DFT results

When SrBi2S6 [No. 162] (under uniaxial strain of +1% in the [1-100] direction) is calculated with PBEsol, the average DOS within approximately ±0.2 eV of the Fermi level is 0.448 states/eV per atom, the E_strain is 0.151 meV/atom and the stress along the uniaxial loading direction (positive for tension) is 0.134 GPa.

When InAl3P3Bi [No. 156] (P = 4.5 GPa) is calculated with N12, the average volume per atom is 22.2 Å^3/atom.

When ZrPdSn [No. 216] ((111) plane strained biaxially by +1%) is calculated with r2SCAN, the lowest zone-centre optic mode frequency (negative when imaginary) is 168.3 cm^-1.

When Sc6AlGaSi4 [No. 12] is calculated with PET-OMat-S (machine-learned potential), the E_form is -0.67 eV per atom.

When Nb4CN [No. 119] is calculated with r2SCAN+SOC, the average volume per atom is 14.0 Å^3/atom.

We ran r2SCAN on BaIn2 [No. 74] and found that its ħω_p (directional average) is 2.116 eV and its orientationally averaged ρλ figure of merit is 66.61 10⁻¹⁶ Ω m².

When Ge3Sn3C2 [Cm] is calculated with HSE06, the calculated bandgap energy is 0.00 eV.

When K4BaSnSe2Te2 [No. 6] is calculated with r2SCAN+rVV10+SOC (remark: doubtful), the harmonic average of the effective mass of holes over crystal directions is 3.275 mₑ.

We ran evGW@r2SCAN on Al2InBNP3 [No. 8] and found that its calculated bandgap energy is 0.95 eV.

We ran HSE03 on HfTaNbMo3 [No. 35] (using the TiTaNbMo3 cell parameters) and found that its average DOS within approximately ±0.2 eV of the Fermi level is 0.737 states/eV per atom.

We ran rVV10 on WVTe4 [R3m] and found that its average volume per atom is 26.7 Å^3/atom.

We ran PBEsol on Ge2Si [No. 189] and found that its average volume per atom is 17.5 Å^3/atom.